* Sc4Hf3ZrFe16 (R3m): r²SCAN magnetic moment 1.17 Bohr magnetons per atom
* In6HgCu6BaO14 (R-3): HSE06 magnetic moment 0.00 Bohr magnetons per atom
* V8Ta6Ge3C10As3 (Pm): r²SCAN (remark: the magnetic order is undecided) magnetic moment 0.03 Bohr magnetons per atom
* Ag23InS8Br8 (C2): r²SCANh magnetic moment 0.00 Bohr magnetons per atom
* Sr(HF2)2 (Fddd): r²SCAN magnetic moment 0.00 Bohr magnetons per atom
* Li8Zn4GaGe2VS16 (I-4): r²SCAN+rVV10 magnetic moment 0.00 Bohr magnetons per atom
* Ta2Ru4SnGe (P4/mmm): r²SCAN magnetic moment 0.00 Bohr magnetons per atom
* Li2Cs3GeAsP2 (P-1): rev-vdW-DF2 magnetic moment 0.00 Bohr magnetons per atom
* Ta3IrBa3RbCsO13 (Cmcm): r²SCAN+rVV10 magnetic moment 0.00 Bohr magnetons per atom
* Ru4Ta3Li (I4/mmm): r²SCAN magnetic moment 0.00 Bohr magnetons per atom
* Sc4SbSe2 (Cmcm): r²SCAN magnetic moment 0.00 Bohr magnetons per atom
* Sc3Zr5Ga2C5Br (R3m): r²SCAN magnetic moment 0.00 Bohr magnetons per atom